CaSrSTe (R3m, rhombohedral) by PBEsol → elastic Debye temperature θ_D 284.7 K